Ti2MnRu [P4/mmm] / PBE / lowest zone-centre optic mode frequency (negative when imaginary): 162.1 cm⁻¹